ZrTiAs2Se2 (C2/c) by vdW-DF-cx (remark: doubtful: it includes the strain energy of another functional's geometry) -> energy relative to the Imm2 order 2.690 meV/atom
MgCd2Zn2O5 (P1), P1 atomic arrangement by r2SCAN -> energy relative to the Imm2 order 4.276 meV/atom
Nb2W2CN2 (C2), C2 atomic arrangement by LDA (remark: doubtful: it includes the strain energy of another functional's geometry) -> energy relative to the Imm2 order -11.87 meV/atom
Ti3Pt2NiSi3 (Cc) by SCAN+rVV10 (remark: doubtful: it includes the strain energy of another functional's geometry) -> energy relative to the Imm2 order 0.152 meV/atom